Simulation summary

We ran DD-RSH-CAM on Ba_Pb in orthorhombic PbZrO3 in Pbam (at the 4h position with 8 O nearest neighbours, average bond length 2.73 Å) and found that its closest barium–oxygen distance, charge state 0 is 2.66 Å and its Ba dopant offset from the lattice site at q = 0 is 0.35 Å.

When Ba_Hf in HfZrO4 in P21 (chemically ordered alloy) is calculated with DD-RSH-CAM (remark: this charge state isn't settled), the closest barium–oxygen distance, charge state -2 is 2.30 Å and the Ba dopant offset from the lattice site at q = -2 is 0.17 Å.

We ran DD-RSH-CAM on Ba_Ti in cubic perovskite SrTiO3 and found that its closest barium–oxygen distance, charge state 0 is 2.33 Å, its Ba dopant offset from the lattice site at q = 0 is 0.69 Å, its closest barium–oxygen distance, charge state -2 is 2.31 Å and its Ba dopant offset from the lattice site at q = -2 is 0.44 Å.